Simulation summary

At the PBE0-D3(BJ)//ωB97X-D3(BJ) level, the gas-phase dissociative ionization e⁻ + Zr(OMe)4(PH3) → Zr(OMe)4 + PH3⁺ + 2 e⁻ (remark: not checked against measurements) shows a thermochemical threshold energy at 0 K of 9.83 eV.
According to B2GP-PLYP-D3(BJ)//ωB97X-D3(BJ), the gas-phase dissociative electron attachment e⁻ + CrO2(OH)(OtBu) → CrO(OH)(OtBu)⁻ + O (remark: not checked against measurements; the double hybrid and the other functionals disagree) has a thermochemical threshold energy at 0 K of 4.69 eV.